First-principles data

1. TiTa3S6 (No. 182): DFT (r2SCAN) mean Bader charge (Ti) 1.63 e, mean Bader charge (Ta) 1.63 e, mean Bader charge (S) -1.08 e
2. NiPd12In3 (No. 123): DFT (r2SCAN) mean Bader charge (Ni) 0.40 e, mean Bader charge (Pd) -0.25 e, mean Bader charge (In) 0.85 e
3. C13H22SSi2 (P-1): r2SCAN+rVV10 mean Bader charge (H) 0.02 e
4. La5Ag (No. 8): DFT (r2SCAN) mean Bader charge (La) 0.29 e, mean Bader charge (Ag) -1.46 e
5. Ba2RhGe (R3m): r2SCAN+rVV10 mean Bader charge (Ba) 0.82 e, mean Bader charge (Rh) -1.06 e, mean Bader charge (Ge) -0.58 e
6. Li4Pa3NpSe8 (No. 166): DFT (r2SCAN) mean Bader charge (Li) 0.91 e, mean Bader charge (Pa) 1.84 e, mean Bader charge (Np) 1.67 e, mean Bader charge (Se) -1.35 e
7. YbIr2 (Fd-3m): DFT (r2SCAN) mean Bader charge (Yb) 1.51 e, mean Bader charge (Ir) -0.76 e
8. C22H14N2 (No. 2): r2SCAN+rVV10 mean Bader charge (H) 0.08 e
9. Ba3SrZn2 (P4mm): r2SCAN+rVV10 mean Bader charge (Ba) 0.75 e, mean Bader charge (Sr) 0.86 e, mean Bader charge (Zn) -1.55 e
10. LaCu2PuO2Se2 (P4mm): DFT (r2SCAN) mean Bader charge (La) 2.02 e, mean Bader charge (Cu) 0.35 e, mean Bader charge (Pu) 1.99 e, mean Bader charge (O) -1.33 e, mean Bader charge (Se) -1.03 e
11. C17H13ClFNO3 (P-1): r2SCAN+rVV10 mean Bader charge (H) 0.05 e
12. NiPd14Au (No. 38): DFT (r2SCAN) mean Bader charge (Ni) 0.48 e, mean Bader charge (Pd) -0.02 e, mean Bader charge (Au) -0.22 e